Simulation summary

crystal, symmetry, case, measured, method, remark, result
α-MoSi2, "I4/mmm, #139", -, -, r²SCAN, -, average DOS within approximately ±0.2 eV of the Fermi level 0.072 states/eV per atom
TiHfPb2O6, "P4mm, #99", +3% biaxial strain in the (001) plane, -, MACE-MPA-0 (machine-learned potential), -, strain energy 16.08 meV/atom; mean biaxial stress (tension positive) 6.249 GPa
SnHfSi2O8, Imm2, +1.6% biaxial strain in the (001) plane, -, GGA-PBE, -, calculated E_gap 2.9 eV
ZrMoS4, P-6m2, +0.8% uniaxial strain along [0001], -, PBE+D3(BJ), -, lattice parameter a 3.335 angstrom; c-axis length 12.12 angstrom; calculated density 4.488 g/cc; average nearest-neighbor distance 2.485 angstrom; distance from zirconium to the closest atom in its first coordination shell 2.525 angstrom; maximum distance from Zr to its first-shell neighbors 2.525 angstrom
Cd2PbSSe2, "P-3m1, #164", -, -, GGA-PBE, without LO-TO splitting, ω_max(Γ) 201 cm^-1
HfO2, "P42/nmc, #137", -, -, GGA-PBE, -, single-crystal elastic constant C11 355.6 GPa; single-crystal elastic constant C12 229.7 GPa; single-crystal elastic constant C13 51.07 GPa; single-crystal elastic constant C33 260.3 GPa; single-crystal elastic constant C44 -2.86 GPa
Al2Ru, "P4/mmm, #123", -, -, PET-MAD-S 1.6 (machine-learned potential), -, average volume per atom 17 Å³/atom
antifluorite Li2O, -, +1.2% biaxial strain in the (110) plane, -, PBE+D3, -, lowest zone-center optical phonon frequency (negative if imaginary) 409.6 cm^-1
BiRbO2, "R-3m, #166", -, -, GGA-PBEsol, -, hole effective mass (harmonic mean over directions) 1.728 mₑ; GH 38.24 GPa; VRH-averaged elastic modulus E 97.93 GPa; single-crystal elastic constant C11 139.4 GPa; single-crystal elastic constant C12 48.97 GPa
Li2PtF6, P42/mnm, +1% biaxial strain in the (001) plane, -, PET-OMAD-S (machine-learned potential), -, strain energy 0.667 meV/atom; mean biaxial stress (tension positive) 0.950 GPa
t-ZrO2, -, -, band gap = 5.8 eV (tetragonal), GW (G₀W₀@PBE), -, calculated E_gap 5.5 eV
NbTa5N3, "Cm, #8", -1% biaxial strain in the (001) plane, -, r²SCAN, -, average volume per atom 13 Å³/atom
Zn4S3Se, "P3m1, #156", "+2% uniaxial strain along [0001], other dimensions held", -, LDA, -, average nearest-neighbor distance 2.324 angstrom; distance from selenium to the closest atom in its first coordination shell 2.381 angstrom; maximum distance from Se to its first-shell neighbors 2.439 angstrom
BeCdSSe, "P3m1, #156", -, -, HSE, -, calculated E_gap 2.0 eV
LuH2Cl, P6/mmm, -, -, PET-OMAD-S (machine-learned potential), -, average volume per atom 15 Å³/atom
Al4AsSb3, "R3m, #160", +2% biaxial strain in the (0001) plane, -, GGA-PBE, doubtful: the gap is so narrow that the bands may be inverted, CBM effective mass 0.08 mₑ